First-principles data

Na3Sc3Ag6As4P2 in P321, neutral Ag-on-As antisite (next to 6 Ag and 3 Na), 36-atom cell, from the pure elements
functional: DFT-PBE
E_f: 1.1 eV

HfZrS4 in C2/m
functional: optB88-vdW
remark: doubtful
average electron effective mass: 0.64 mₑ

MgTe, film with its surfaces parallel to the (10-10) planes, thickness: approx. 7 Å
functional: DFT (LDA)
theoretical band gap: 1.5 eV

(010) ordered Si2.5Ge1.5C surface in No. 8, 7.1 Å thick film
functional: DFT-PBEsol
avg. NN distance rNN: 2.068 angstrom
geometric slab thickness excluding atomic radii: 7.065 angstrom
smallest interatomic separation: 1.805 angstrom

Ga3TeSe2 in No. 8, freestanding sheet, thickness of 2 layers
functional: PBE0@PBE
theoretical Eg^dir: 2.576 eV

beta-Sb2Te3, Sn_Sb center (site 2 of 2), 1 out of 12
functional: DFT-PBEsol
D(E) averaged from about 0.4 eV below to about 0.4 eV above EF: 0.578 states/eV per atom

Ta2Te3S, sheet
functional: DFT-PBEsol
remark: doubtful: the cell and its end members may not have kept one structure
ΔE_mix vs. isostructural 2D TaS2 and 2D TaTe2: -12.66 meV/atom

Au4Pb2As2PSb in No. 8
functional: DFT-PBEsol
calculated density: 10.17 g/cm3
avg. NN distance rNN: 2.485 angstrom
a-axis length: 11.77 angstrom
lattice parameter b: 3.484 angstrom
c lattice constant: 12.00 angstrom
interaxial angle β in the conventional cell: 92.72 degrees

Cd4Hg4Te3SSe4 in No. 160
functional: Stillinger-Weber (force field)
C44: 19.41 GPa
Γ-point frequency of the computational cell's topmost phonon branch: 328.6 cm-1
alloy formation enthalpy from the R3m parent compounds CdHgSSe and CdHgTeSe: 6.368 meV/atom

NaLaHfSnO6 in No. 82
functional: DFT-PBEsol
remark: doubtful
hole effective mass (harmonic mean over directions): 1.661 mₑ

(110) TiNbGe4 surface in No. 22, 4.4 Å thick film
functional: MACE-MPA-0 (machine-learned potential)
E_surf: 1.2 J m-2

InP, (110) film, about 10 Å thick, with B for the outermost In
functional: DFT-PBE
remark: doubtful
D(E) averaged from about 0.2 eV below to about 0.2 eV above EF: 0.578 states/eV per atom